{"formula": "PtZnGa", "sg": "P42/mmc", "case": "neutral Ga vacancy, Ga-rich", "xc": "r²SCAN", "ΔEf [eV]": 2.02}